Task: estimate the r²SCAN result for the barium gold hydride BaAuH₃ (space group R3m).
Answer: average electron effective mass 0.32 m0

Q: What does AM05 give for the Ir-Ni compound IrNi (space group Pmmn)?
A: The cell volume per atom is 12.3 Å3/atom.

Task: estimate the PET-MAD-S 1.6 (machine-learned potential) result for Fr₂NbSeI₅ (space group I4mm) (remark: without LO-TO splitting).
Answer: ω_max(Γ) 345 cm-1

Task: estimate the LDA result for the zirconium nickel germanide Zr₈Ni₃Ge (space group P422).
Answer: theoretical energy gap 0.00 eV